Formula & Space group & Case & Functional & Mean N–Zn distance (defect N to 2 Zn neighbours) [angstrom] & Total magnetic moment (spin contribution) [μB] \\
\hline
wurtzite ZnO & P6_3mc & defect pair of the oxygen vacancy and a substitutional nitrogen impurity at the oxygen site, charge +2, Cs symmetry & r2SCAN meta-GGA & 1.898 & 1 \\